K2PdP2 in Cmcm was studied in DD-r2SCANH with spin-orbit coupling, where its calculated band gap E_g equals 1.97 eV.
Experimentally, InP (F-43m) has an electronic permittivity of 9.55 (zincblende). Within HSE06, on the structure from r2SCAN+rVV10, zinc-blende InP is found to have an electronic contribution to the relative permittivity at the HSE06 level of 9.07.
Ag2CdGeO4 in Pmn2_1 was studied in r2SCAN+rVV10, where its atomic volume equals 14.6 Å³ per atom.
Within PET-OMAD, Reuss's bound at 300 K (on a structure that the potential relaxed and DFT didn't), SZr3 in P-6m2 is found to have a MLIP-predicted bulk modulus (Reuss average) at 300 K of 97 GPa.
Sr(BF4)2 in I4/m was studied in r2SCAN+rVV10, where its calculated band gap E_g equals 8.74 eV.
Within r²SCAN, NbO7Sm3 in Amm2 is found to have a ΔE_f of -3.57 eV per atom.
Within HSE06, of the electrons alone, at long wavelengths, fergusonite LuNbO4 is found to have an optical anisotropy Δn of 0.112 and a refractive index of 2.075.
Within r2SCAN+rVV10, CsF3Hf2Se3 in P-3 is found to have a theoretical density of 6.13 g/cm^3, a decomposition energy ΔE_d (compound minus competing phases) of 58 meV/atom and a cohesive energy of 5.37 eV per atom.
As2Mg2Pb in P-3m1 was studied in r2SCAN+rVV10, where its theoretical density equals 5.55 g/cm^3, its decomposition energy ΔE_d (compound minus competing phases) equals 10 meV/atom and its cohesive energy equals 3.12 eV per atom.
Within r²SCAN, Al8Be4Y in I4/mmm is found to have an atomic volume of 14.5 Å³ per atom.
AsLaTe in Pnma was studied in r²SCAN, where its magnetic moment per atom equals 0.00 μ_B/atom.
Within r2SCAN+rVV10, Na2SnAs2 in P-4m2 is found to have an atomic volume of 24.6 Å³ per atom.